Computed values

Formula & Symmetry & System & Method & Calculated band gap E$_{g}$ [eV] \\
\hline
magnesium hexafluorotitanate & P$\bar{3}$1c, no. 163 & under uniaxial strain of +3% in the [0001] direction & hybrid DFT (HSE06) & 6.95 \\